First-principles data

[r²SCAN] HfZn12Sr26O40 (010) (space group Cm, #8): E_vac − E_VBM = 2.92 eV
[r²SCAN] Zr2Y (11-20) (space group P6/mmm, #191): specific surface energy = 1.59 J/m²
[derived from the study of a defect (r2SCAN, against HSE06's band edges), and from the study of self-trapping (r2SCAN, with the carrier's self-interaction removed)] VK2RbO4 (space group Pnma, #62): energy to replace an electron hole with H⁺ = -1.35 eV
[r²SCAN] LiLa2NbO6 (space group P21/c), (101) surface: specific surface energy = 0.94 J/m²
[r²SCAN] Ti4AlGe2AsO16 (space group Pmma, #51): density = 4.89 g cm⁻³, energy above the convex hull of competing phases = 37 meV per atom, E_coh = 5.89 eV/atom
[r²SCAN] Mo2N (space group I41/amd), (001) surface, slab: large: CO adsorption energy (r2SCAN) = -1.73 eV
[r2SCAN+rVV10] Cd5Hg5GdLiTe6Se6 (space group P1, #1) (remark: the magnetic order is undecided): maximum magnetic moment on an individual atom = 7.01 Bohr magnetons, saturation magnetization = 0.11 T, ferromagnetic stabilization energy relative to the lowest competing magnetic order = 0.0 meV per magnetic atom
[r²SCAN] Sn2Ti6H (space group I4/mmm, #139): heat of formation = -0.39 eV/atom